Calculated properties

When Ir thermal ALD on Ir(100) with IrF6 as the precursor and HCOOH as the co-reactant (doses: 10 Pa for 2 s then 100 Pa for 10 s, with 5 s purges) is calculated with a mean-field microkinetic model on RPBE//rev-vdW-DF2 (worse than guessing on published processes) (remark: this model missed its lab check; etching; that may be false, as this functional puts deposition too far uphill), the net GPC (Ir, 200 °C) is -12 atoms/nm², the net GPC (Ir, 300 °C) is -12 atoms/nm² and the net GPC (Ir, 400 °C) is -11 atoms/nm².